We ran DFT (r2SCAN) on Zr on Si's site next to a vacancy of O in alpha-quartz SiO2 [P3221] (net spin 1 μB at charge +1 and 0 μB at charge 0) (remark: one charge is never the lowest (negative U); such barriers missed their lab check, and real ones can be far lower) and found that its electron capture barrier from Marcus theory (initial charge state +1) is 1.80 eV, its height of the crossing point above the initial-state minimum in the configuration coordinate diagram, hole capture at q = 0 is 0.09 eV and its Marcus barrier for valence-band hole capture by the 0 charge state is 0.05 eV.

We ran PBEsol on HSE06 geometries on Ga on Al's site next to Ti on Al's site in wurtzite AlN [P63mc] (charge 0, spin 1/2, about C1 symmetry) and found that its total spin population on the Al atoms is 0.09 electrons, its total spin population on the Ga atoms is 0.01 electrons, its total spin population on the N atoms is 0.11 electrons and its total spin population on the Ti atoms is 0.79 electrons.

When the point defect Si_La in hexagonal La2O3 [P-3m1] (spin-polarized, total moment 0 μB at charge state +1 and 1 μB at charge state 0) is calculated with HISS (remark: one charge is never the lowest (negative U); depends on the cell's size; from an extrapolated curve; such values missed their lab check), the relaxation energy in charge state 0, from the equilibrium geometry of charge state +1 is 0.95 eV and the SHR in charge state 0, from the geometry of charge state +1 is 30.

When a Zn atom (with a share of the trapped electrons; neighbours O at 1.96 and 1.98 Å; nearest metal Zn at 2.35 Å; 3.87 Å from the defect) at interstitial H (charge -1; as a hydroxyl; nearest metals Zn at 2.4 Å, Zn at 2.5 Å, Zn at 2.6 Å, Zn at 2.6 Å and Zn at 2.8 Å) in amorphous Ga-Zn oxide (Ga:Zn = 1:5) is calculated with HSE06 on r²SCAN geometries (remark: such values missed their lab check; a learned potential made the glass; it may ionize in a larger cell; metals trap two of the electrons, and in HSE06 such forms are almost never as stable as charge +1; includes a lasting rearrangement of the glass), the C_Q(⁶⁷Zn) is 43.9 MHz and the EFG asymmetry parameter η is 0.17.

We ran G0W0@ωB97X-D3(BJ)//ωB97X-D3(BJ) on gaseous MoMe(CO)2 (name: dicarbonyl(methyl)molybdenum) (remark: not checked against measurements) and found that its binding energy of occupied level 1, counted from the highest, with levels of like energy grouped is 7.3 eV, its binding energy of occupied level 2, counted from the highest, with levels of like energy grouped is 7.8 eV, its binding energy of occupied level 3, counted from the highest, with levels of like energy grouped is 8.0 eV, its binding energy of occupied level 4, counted from the highest, with levels of like energy grouped is 8.4 eV, its binding energy of occupied level 5, counted from the highest, with levels of like energy grouped is 10.0 eV and its binding energy of occupied level 6, counted from the highest, with levels of like energy grouped is 13.8 eV.

We ran G0W0@ωB97X-D3(BJ)//ωB97X-D3(BJ) on gaseous In(O2CH)3 (name: tris(formato)indium) (remark: not checked against measurements) and found that its binding energy of occupied level 2, counted from the highest, with levels of like energy grouped is 12.1 eV, its binding energy of occupied level 3, counted from the highest, with levels of like energy grouped is 12.5 eV, its binding energy of occupied level 4, counted from the highest, with levels of like energy grouped is 14.6 eV, its binding energy of occupied level 5, counted from the highest, with levels of like energy grouped is 15.8 eV, its binding energy of occupied level 6, counted from the highest, with levels of like energy grouped is 16.4 eV and its binding energy of occupied level 7, counted from the highest, with levels of like energy grouped is 17.0 eV.

We ran r²SCAN+rVV10 on the reaction Si-H + HBr → Si-Br + H2 of one molecule with one Si-H bond in silicon-rich hydrogenated amorphous silicon nitride (SiN:H) with 13% H (modelled as Si52N56H16) (at one 1.49 Å bond picked as typical, with the attacked Si bonded to 2 H and 2 N, and the leaving H to 1 Si, with the molecule beside it, before it reacts) (remark: the glass is a bond-switching model) and found that its q_Bader(attacked Si) is 2.89 e, its AIM charge on the departing hydrogen atom is -0.68 e, its Bader effective charge of the Br atom originating from the molecule is -0.26 e and its net atomic charge of the transferred H from Bader analysis is 0.20 e.

We ran hybrid DFT (HSE06) on interstitial Mo in wurtzite GaN [P63mc] (charge +3, spin 3/2, about Cs symmetry, nucleus: Ga with 4 N at 1.94 to 1.96 Å, 3.89 Å from the atom with the most spin) and found that its CQ(⁶⁹Ga) is 10.7 MHz, its EFG asymmetry parameter η is 0.36, its spin-up minus spin-down electron count in the atom's Voronoi cell is 0.012 electrons, its atomic s spin population ρs (PAW sphere) is 0.002 electrons, its Np↑ − Np↓ in the atom's PAW sphere is 0.004 electrons and its d-projected spin magnetization within the atom's PAW sphere is 0.004 electrons.

We ran HSE06+D3(BJ)//r²SCAN+rVV10 on a 4-atom Mg cluster on bare wurtzite ZnO(10-10) (unreacted with the surface) (remark: the same calculation in r2SCAN+rVV10 missed its lab check; rests on an intact structure that is metastable against reacting with the surface; the program warned about an electronic state; the flat form isn't level) and found that its heaped or upright minus flat-lying energy difference is 0.14 eV.

We ran LAK on r²SCAN geometries on an O atom (bonded to 1 In and 3 Zn; 3.67 Å from the defect) at an O vacancy (charge +2; the missing O was bonded to 2 Ga and 2 Zn; nearest metals Ga at 2.1 Å, Zn at 2.2 Å, Zn at 2.3 Å, Ga at 2.4 Å and In at 3.4 Å) in amorphous phase of InGaZnO4 (3 K/ps quench) (remark: such values missed their lab check; a learned potential made the glass) and found that its C_Q(¹⁷O) is 1.02 MHz.

We ran BEEF-vdW on rev-vdW-DF2 geometries on an ordered monolayer of the carboxylic acid C3H6O2 (R-COOH → RCOO* + ½ H2, R = ethyl) on unmodified iridium (111) (3.93 molecules/nm², 1 per cell) (remark: this kind of calculation missed its lab check; such changes were mostly too negative) and found that its work function shift ΔΦ on coating is -1.85 eV.

When a Si atom (bonded to 4 I, and to Si of the surface) of intact adsorbed SiI4 on uncovered (111) face of CoSi2 with a terminal silicon–cobalt–silicon trilayer (surface coverage 0.91 nm⁻²) is calculated with r²SCAN+rVV10 (remark: at best metastable, as a reacted form is lower), the d_min(Si–I) is 2.52 Å, the Si-I bond length (max) is 2.81 Å, the Si–Si(surface) bond distance is 2.43 Å and the height relative to the topmost heavy atom of the surface before adsorption is 2.4 Å.

When one impact of a neutral 25 eV Ne atom on rearranged form of amorphous Si3N4 with NH2 and NH (incident along the normal, on a line that passes 1.12 Å from N 4.2 Å below the top and 0.41 Å from Si 5.2 Å below the top, slab at 0 K, at the moment of the greatest force on the projectile) is calculated with RPBE on r²SCAN geometries (remark: not checked against measurements; one trajectory, not a mean; a learned potential made the glass), the E_pot − E_pot(slab at rest, projectile at ∞) is 10.84 eV.

When interstitial S diffusion in cubic BN (path: the lowest for long-range travel, charge +2) is calculated with hybrid DFT (HSE06) (remark: a change of spin could lower the barrier; not checked against measurements), the migration energy barrier is 4.94 eV.

When a vacant O site near the interface of orthorhombic-phase HfO2(100) on amorphous Al2O3 (distance into orthorhombic HfO2 from interface 2: 4.6 Å, site with 3 Hf bonds) is calculated with hybrid DFT (HSE06) (remark: one site in one model; a metastable level; this method missed its lab check; includes rebonding), the vertical transition level εv(-1 → -2) above the orthorhombic HfO2 valence band maximum is 6.15 eV, the Franck-Condon shift in the final state of the -1 → -2 charge transition is 1.01 eV, the vertical transition level εv(-2 → -1) above the orthorhombic HfO2 valence band maximum is 4.17 eV, the Franck-Condon shift in the final state of the -2 → -1 charge transition is 0.97 eV and the mass-weighted displacement ΔQ between charge states -1 and -2 is 7.6 amu^½ Å.

When an O vacancy in the interfacial region between Al2O3 and the In-terminated InP(001) substrate (0.7 Å into the amorphous Al2O3 from interface 2, the lower cation-terminated (001) face of InP against Al2O3, at a site bonded to 2 Al + 1 In) is calculated with HISS (remark: one site in one model; a lower structure may be missing; the same calculation in HSE06 missed its lab check), the effective electron correlation energy, U_eff, of the defect in charge state +1 is -0.54 eV.

When antipolar orthorhombic (Pbca) ZrO2 with Si on 3.12% of the cation sites and Sn on 3.12% of the cation sites (stress-free, one quasi-random Zr30SiSnO64 cell) is calculated with HSE06 on r²SCAN+rVV10 geometries (remark: not checked against measurements), the highest occupied state relative to that of the ferroelectric Pca2_1 phase (anion alignment) is 0.09 eV and the anion-aligned conduction band edge, with the polar Pca21 phase's conduction band edge as zero is -0.19 eV.

When the reaction P(SiH3)3(g) + Cl* → P(SiH3)2* + SiH3Cl(g) (exchange with a surface group; the two bonds swap partners) at a surface Si atom on Cl-covered Si(001)-2×1 (2.36 nm² cell) is calculated with HSE06-D3(BJ)//r²SCAN+rVV10 (remark: not checked against measurements; includes a rearrangement after desorption), the overall Ea (max. rise from any state to a later state, incl. desorption) is 1.16 eV.

We ran r²SCAN+rVV10 on rescaled PBEsol geometries on adsorbed atomic N on the (111) surface of Co [Fm-3m] (unreconstructed, with the B step (close-packed, with a triangular microfacet), on the vicinal (332) surface with terraces 11.3 Å wide, one N per 7.3 Å of step) (remark: this method missed its lab check; a single point with large forces left, so relaxing it would change the energy) and found that its terrace-to-step segregation energy (lowest-energy site on each, positive for enrichment at steps) is 0.17 eV, its change in step formation energy per unit length when N moves from a terrace site to a step site is -22 meV/Å, its log₁₀(θ_step/θ_terrace) for the most favorable step and terrace sites in the dilute Boltzmann limit at 25 °C is 2.8, its log₁₀(θ_step/θ_terrace) for the most favorable step and terrace sites in the dilute Boltzmann limit at 200 °C is 1.8 and its log₁₀(θ_step/θ_terrace) for the most favorable step and terrace sites in the dilute Boltzmann limit at 400 °C is 1.3.

We ran ωB97X-D3(BJ) on the transition state for the gas-phase protolysis reaction BBr2F + HF → BBrF2 + HBr (on the singlet potential energy surface) and found that its interatomic distance R(B-Br) of the cleaving bond is 2.19 Å, its B-Br Mayer bond order (breaking bond) is 0.79, its interatomic distance R(H-F) of the cleaving bond is 1.16 Å, its H-F Mayer bond order (breaking bond) is 0.43, its length of the developing boron–fluorine bond is 1.54 Å and its Mayer bond order between the bond-forming B and F atoms is 0.72.

We ran RPBE//rev-vdW-DF2 on the reaction Ru(EtCp)(dmpd)* → Ru(EtCp)* + dmpd* on Ru(10-15) precovered with 5.9 O per nm² (1.69 nm² cell, dmpd: 2,4-dimethylpentadienyl) (remark: the barrier may be far too high, as the path may not begin at the reactant's lowest pose; the layer rearranges into a higher form than its reference, and a lower one may exist; the search may have missed a lower arrangement of the layer; the clean surface was searched harder than the layer) and found that its ΔETS relative to the clean surface (gas-phase reference for both) is 1.83 eV.

When the reaction Al(CH2CHCH2)I* → AlI* + CH2CHCH2* on Al-terminated NiAl(100) is calculated with harmonic transition-state theory on rev-vdW-DF2 (remark: this method missed its lab check on barriers; the saddle has no imaginary mode on a rigid slab; the barrier may be too low, as DFT didn't follow the whole path), the log10 of the forward rate constant in s⁻¹ at 200 °C is 10.9, the log10 of the forward rate constant in s⁻¹ at 300 °C is 11.2, the log10 of the forward rate constant in s⁻¹ at 400 °C is 11.4 and the log10 of the reverse reaction rate per site in s⁻¹ at unit coverages and 300 °C is 5.2.

We ran r²SCAN ΔSCF on HSE06 geometries on an Al atom (bonded to 4 N at 1.80 to 2.00 Å; 1.8 Å from the defect's centre; 1.3 Å into the Al0.25Ga0.75N from the interface at the N face (000-1) of Al0.25Ga0.75N) at an N dangling bond (backed by two Al and one Ga) (charge -1; 0.9 Å into the Al0.25Ga0.75N from the interface at the N face (000-1) of Al0.25Ga0.75N) in a stack of Si3N4 on polar Al0.25Ga0.75N surfaces (remark: atoms' shifts narrowly missed their lab check; one small model of the interface; the frozen core made Al's shifts 12% off in test molecules) and found that its defect-induced shift in the Al 2p binding energy of the same atom is -1.04 eV.

We ran RPBE ΔSCF on r²SCAN+rVV10 geometries on a Sn atom (bonded to 4 N, and to N of the surface) of intact adsorbed Sn(NMe2)4 on distorted, bare (100) slab of cubic TaN (surface coverage 0.65 nm⁻²) (remark: its lab check passed, but had no case like this; the thin slab distorts; the surface is metastable, as it has a lower form; the slab is probably too thin, so it may be 0.4 eV off; its calibration, in a metal, may not carry over; at best metastable, as a reacted form is lower) and found that its BE(Sn 3d5/2) relative to the Fermi edge with single-line experimental calibration is 486.54 eV.